First-principles data

crystal	case	method	remark	result
low-density a-InGaZnO4 (ρ = 5.24 g/cm³)	O atom (neighbours Ga at 1.83 Å (which has 4 O), In at 2.05 Å (5 O), In at 2.18 Å (6 O)), defect-free, quenched sample 4, 1 eV broadening, energy scale calibrated to ZnO's measured peak	r2SCAN with a full core hole	such values missed their lab check; a learned potential made the glass	O K-edge absorption threshold (taken at a cross-section of 0.25 Mb) 532.01 eV; center of mass of the O K-edge XAS spectrum between 528 and 548 eV 538.15 eV; O K-edge XANES peak energy (peak 1 of 4) 533.4 eV; energy of the 2nd of 4 maxima in the oxygen K-edge X-ray absorption spectrum 535.1 eV; O K-edge XAS peak energy E_peak (3rd of 4) 538.5 eV; O K-edge XANES peak energy (peak 4 of 4) 544.9 eV
a-InZnO (In:Zn = 1:3)	O atom (neighbours Zn at 1.97 Å (which has 4 O), Zn at 2.00 Å (4 O), Zn at 2.05 Å (4 O), Zn at 2.16 Å (4 O); 1.97 Å from the defect) at an O vacancy (charge +2; the missing O was bonded to 2 In and 2 Zn; nearest metals Zn at 1.8 Å, Zn at 2.4 Å, In at 2.6 Å, Zn at 2.6 Å and In at 2.7 Å), 1 eV broadening, energy scale calibrated to ZnO's measured peak	r2SCAN with a full core hole	such values missed their lab check; a learned potential made the glass	O K-edge absorption threshold (taken at a cross-section of 0.25 Mb) 531.43 eV; center of mass of the O K-edge XAS spectrum between 528 and 548 eV 538.48 eV; O K-edge XANES peak energy (peak 1 of 4) 533.7 eV; energy of the 2nd of 4 maxima in the oxygen K-edge X-ray absorption spectrum 536.4 eV; O K-edge XAS peak energy E_peak (3rd of 4) 542.3 eV; O K-edge XANES peak energy (peak 4 of 4) 546.0 eV
amorphous oxide with a metal composition of In:Ga:Zn = 2:2:1	O atom (neighbours Ga at 1.84 Å (which has 4 O), Ga at 1.90 Å (5 O), In at 2.34 Å (6 O)), defect-free, quenched sample 1, 1 eV broadening, energy scale calibrated to ZnO's measured peak	r2SCAN with half a core hole	such values missed their lab check; a learned potential made the glass	O K-edge absorption threshold (taken at a cross-section of 0.25 Mb) 532.41 eV; center of mass of the O K-edge XAS spectrum between 528 and 548 eV 538.61 eV; O K-edge XANES peak energy (peak 1 of 2) 534.5 eV; energy of the 2nd of 2 maxima in the oxygen K-edge X-ray absorption spectrum 537.7 eV
amorphous oxide with a metal composition of In:Ga:Zn = 1:3:6	O atom (neighbours Zn at 1.97 Å (which has 4 O), Zn at 2.08 Å (4 O), In at 2.11 Å (5 O)), defect-free, quenched sample 3, 1 eV broadening, energy scale calibrated to ZnO's measured peak	r2SCAN with half a core hole	such values missed their lab check; a learned potential made the glass	O K-edge absorption threshold (taken at a cross-section of 0.25 Mb) 530.93 eV; center of mass of the O K-edge XAS spectrum between 528 and 548 eV 538.28 eV; O K-edge XANES peak energy (peak 1 of 5) 533.8 eV; energy of the 2nd of 5 maxima in the oxygen K-edge X-ray absorption spectrum 536.2 eV; O K-edge XAS peak energy E_peak (3rd of 5) 537.7 eV; O K-edge XANES peak energy (peak 4 of 5) 539.4 eV
a-InZnO (In:Zn = 1:1)	O atom (neighbours Zn at 2.05 Å (which has 4 O), In at 2.13 Å (5 O), In at 2.13 Å (5 O), In at 2.14 Å (6 O); 2.67 Å from the defect) at an O vacancy (charge 0; the missing O was bonded to 3 In and 1 Zn; nearest metals Zn at 1.9 Å, In at 2.1 Å, In at 2.2 Å, In at 2.7 Å and Zn at 3.3 Å), 1 eV broadening, energy scale calibrated to ZnO's measured peak	r2SCAN with half a core hole	such values missed their lab check; a learned potential made the glass; the structure isn't a minimum in HSE06; it may ionize in a larger cell	O K-edge absorption threshold (taken at a cross-section of 0.25 Mb) 530.41 eV; center of mass of the O K-edge XAS spectrum between 528 and 548 eV 538.29 eV; O K-edge XANES peak energy (peak 1 of 4) 533.3 eV; energy of the 2nd of 4 maxima in the oxygen K-edge X-ray absorption spectrum 537.8 eV; O K-edge XAS peak energy E_peak (3rd of 4) 544.0 eV; O K-edge XANES peak energy (peak 4 of 4) 546.8 eV
amorphous oxide with a metal composition of In:Ga:Zn = 5:1:3	O atom (of a hydroxyl; neighbours In at 2.18 Å (which has 6 O), In at 2.19 Å (6 O), In at 2.27 Å (5 O); H at 0.984 Å; 0.98 Å from the defect) at interstitial H (charge +1; as a hydroxyl; nearest metals In at 2.3 Å, In at 2.5 Å, In at 2.6 Å, Ga at 2.6 Å and In at 3.2 Å), 1 eV broadening, energy scale calibrated to ZnO's measured peak	LAK with a full core hole on r2SCAN geometries	such values missed their lab check; a learned potential made the glass	O K-edge absorption threshold (taken at a cross-section of 0.25 Mb) 533.89 eV; center of mass of the O K-edge XAS spectrum between 528 and 548 eV 539.28 eV; O K-edge XANES peak energy (peak 1 of 2) 536.1 eV; energy of the 2nd of 2 maxima in the oxygen K-edge X-ray absorption spectrum 540.1 eV
amorphous In-Ga-Zn oxide (In:Ga:Zn = 2:1:2)	O atom (neighbours Zn at 1.88 Å (which has 3 O), Zn at 1.94 Å (4 O), In at 2.03 Å (6 O); 3.02 Å from the defect) at an O vacancy (charge 0; the missing O was bonded to 1 In and 3 Zn; nearest metals Zn at 1.5 Å, Zn at 1.6 Å, In at 2.0 Å, Zn at 3.1 Å and Ga at 3.6 Å), 1 eV broadening, energy scale calibrated to ZnO's measured peak	LAK with a full core hole on r2SCAN geometries	such values missed their lab check; a learned potential made the glass	O K-edge absorption threshold (taken at a cross-section of 0.25 Mb) 531.44 eV; center of mass of the O K-edge XAS spectrum between 528 and 548 eV 538.46 eV; O K-edge XANES peak energy (peak 1 of 4) 533.7 eV; energy of the 2nd of 4 maxima in the oxygen K-edge X-ray absorption spectrum 537.3 eV; O K-edge XAS peak energy E_peak (3rd of 4) 539.6 eV; O K-edge XANES peak energy (peak 4 of 4) 546.3 eV
amorphous oxide with a metal composition of In:Ga:Zn = 4:1:1	O atom (of a hydroxyl; neighbours Ga at 2.00 Å (which has 6 O), In at 2.18 Å (6 O), In at 2.51 Å (6 O); H at 0.993 Å; 0.99 Å from the defect) at interstitial H (charge +1; as a hydroxyl; nearest metals Ga at 2.4 Å, In at 2.6 Å, In at 2.6 Å, In at 2.9 Å and Ga at 3.2 Å), 1 eV broadening, energy scale calibrated to ZnO's measured peak	r2SCAN with a full core hole	such values missed their lab check; a learned potential made the glass	O K-edge absorption threshold (taken at a cross-section of 0.25 Mb) 533.54 eV; center of mass of the O K-edge XAS spectrum between 528 and 548 eV 539.55 eV; O K-edge XANES peak energy (peak 1 of 3) 536.1 eV; energy of the 2nd of 3 maxima in the oxygen K-edge X-ray absorption spectrum 538.7 eV; O K-edge XAS peak energy E_peak (3rd of 3) 545.8 eV
amorphous oxide with a metal composition of In:Ga:Zn = 1:1:2	hydroxyl's O at interstitial H (charge +1)	r2SCAN with a full core hole	such values missed their lab check; a learned potential made the glass; some sites include a lasting rearrangement of the glass	mean O K-edge leading-edge position at 0.25 Mb for the 3 sites with 1 In and 2 Zn in the first coordination shell (1 eV broadening, calibrated to the experimental ZnO peak position) 533.68 eV; O K-edge XAS centroid (528–548 eV, 1 eV broadening, calibrated to the measured ZnO peak, averaged over 16 sites) 539.32 eV; minimum over 16 sites of the intensity-weighted mean energy of the O K-edge absorption in the 528–548 eV range, with 1 eV broadening and calibration to the measured ZnO peak 539.04 eV; normalized first moment of the O K-edge XAS over 528–548 eV (1 eV broadening, energy axis aligned to the experimental ZnO peak, highest of 16 sites) 539.70 eV; 1σ width of the distribution of O K-edge spectral centroids over 16 absorbing sites 0.20 eV; O K-edge XAS centroid (528–548 eV, 1 eV broadening, calibrated to the measured ZnO peak), averaged over the 3 sites bonded to 1 Ga and 1 Zn 539.39 eV
amorphous oxide with a metal composition of In:Ga:Zn = 4:2:3	O atom (of a hydroxyl; neighbours Zn at 1.97 Å (which has 4 O), In at 2.15 Å (5 O), Zn at 2.24 Å (4 O); H at 1.005 Å; 1.0 Å from the defect) at interstitial H (charge +1; as a hydroxyl; nearest metals Zn at 2.4 Å, In at 2.5 Å, Zn at 2.6 Å, In at 2.7 Å and Ga at 3.0 Å), 1 eV broadening, energy scale calibrated to ZnO's measured peak	LAK with a full core hole on r2SCAN geometries	such values missed their lab check; a learned potential made the glass	O K-edge absorption threshold (taken at a cross-section of 0.25 Mb) 533.35 eV; center of mass of the O K-edge XAS spectrum between 528 and 548 eV 539.47 eV; O K-edge XANES peak energy (peak 1 of 2) 538.3 eV; energy of the 2nd of 2 maxima in the oxygen K-edge X-ray absorption spectrum 540.1 eV
amorphous In-Ga-Zn oxide (In:Ga:Zn = 3:1:2)	O atom (neighbours Ga at 1.90 Å (which has 4 O), Zn at 2.03 Å (4 O), Zn at 2.05 Å (4 O), In at 2.32 Å (5 O)), defect-free, quenched sample 3, 1 eV broadening, energy scale calibrated to ZnO's measured peak	r2SCAN with a full core hole	such values missed their lab check; a learned potential made the glass	O K-edge absorption threshold (taken at a cross-section of 0.25 Mb) 532.38 eV; center of mass of the O K-edge XAS spectrum between 528 and 548 eV 538.17 eV; energy of the absorption maximum in the single-peaked O K-edge spectrum 533.9 eV
amorphous oxide with a metal composition of In:Ga:Zn = 3:1:1	O atom (neighbours Ga at 1.99 Å (which has 5 O), In at 2.16 Å (5 O), Ga at 2.20 Å (5 O), In at 2.38 Å (6 O)), defect-free, quenched sample 2, 1 eV broadening, energy scale calibrated to ZnO's measured peak	r2SCAN with a full core hole	such values missed their lab check; a learned potential made the glass	O K-edge absorption threshold (taken at a cross-section of 0.25 Mb) 531.27 eV; center of mass of the O K-edge XAS spectrum between 528 and 548 eV 538.32 eV; O K-edge XANES peak energy (peak 1 of 3) 533.4 eV; energy of the 2nd of 3 maxima in the oxygen K-edge X-ray absorption spectrum 539.2 eV; O K-edge XAS peak energy E_peak (3rd of 3) 546.9 eV
amorphous oxide with a metal composition of In:Ga:Zn = 10:1:1	O atom (neighbours Zn at 1.99 Å (which has 4 O), Zn at 2.07 Å (5 O), In at 2.13 Å (4 O), In at 2.16 Å (4 O); 2.43 Å from the defect) at an O vacancy (charge 0; the missing O was bonded to 4 In; nearest metals In at 2.0 Å, In at 2.0 Å, In at 2.5 Å, In at 3.0 Å and Zn at 3.4 Å), 1 eV broadening, energy scale calibrated to ZnO's measured peak	LAK with a full core hole on r2SCAN geometries	such values missed their lab check; a learned potential made the glass; it may ionize in a larger cell	O K-edge absorption threshold (taken at a cross-section of 0.25 Mb) 531.27 eV; center of mass of the O K-edge XAS spectrum between 528 and 548 eV 538.16 eV; O K-edge XANES peak energy (peak 1 of 3) 534.1 eV; energy of the 2nd of 3 maxima in the oxygen K-edge X-ray absorption spectrum 535.9 eV; O K-edge XAS peak energy E_peak (3rd of 3) 542.8 eV
a-InGaO (In:Ga = 1:1)	mean spectrum of 8 random O atoms, defect-free, quenched sample 2, 1 eV broadening, energy scale calibrated to ZnO's measured peak	LAK with a full core hole on r2SCAN geometries	such values missed their lab check; a learned potential made the glass	O K-edge absorption threshold (taken at a cross-section of 0.25 Mb) 531.95 eV; center of mass of the O K-edge XAS spectrum between 528 and 548 eV 538.48 eV; O K-edge XANES peak energy (peak 1 of 2) 534.7 eV; energy of the 2nd of 2 maxima in the oxygen K-edge X-ray absorption spectrum 538.0 eV
amorphous oxide with a metal composition of In:Ga:Zn = 1:2:1	O atom (of a hydroxyl; neighbours Ga at 1.90 Å (which has 4 O), Ga at 1.97 Å (5 O); H at 0.971 Å; 0.97 Å from the defect) at interstitial H (charge +1; as a hydroxyl; nearest metals Ga at 2.4 Å, Ga at 2.4 Å, Zn at 2.4 Å, Ga at 2.7 Å and Zn at 2.8 Å), 1 eV broadening, energy scale calibrated to ZnO's measured peak	r2SCAN with half a core hole	such values missed their lab check; a learned potential made the glass	O K-edge absorption threshold (taken at a cross-section of 0.25 Mb) 534.74 eV; center of mass of the O K-edge XAS spectrum between 528 and 548 eV 540.23 eV; energy of the absorption maximum in the single-peaked O K-edge spectrum 537.8 eV
amorphous-phase In2O3	O atom (neighbours In at 2.12 Å (which has 4 O), In at 2.14 Å (5 O), In at 2.17 Å (6 O)), defect-free, quenched sample 3, 1 eV broadening, energy scale calibrated to ZnO's measured peak	LAK with a full core hole on r2SCAN geometries	such values missed their lab check; a learned potential made the glass	O K-edge absorption threshold (taken at a cross-section of 0.25 Mb) 531.10 eV; center of mass of the O K-edge XAS spectrum between 528 and 548 eV 538.02 eV; O K-edge XANES peak energy (peak 1 of 4) 533.1 eV; energy of the 2nd of 4 maxima in the oxygen K-edge X-ray absorption spectrum 536.7 eV; O K-edge XAS peak energy E_peak (3rd of 4) 538.7 eV; O K-edge XANES peak energy (peak 4 of 4) 546.4 eV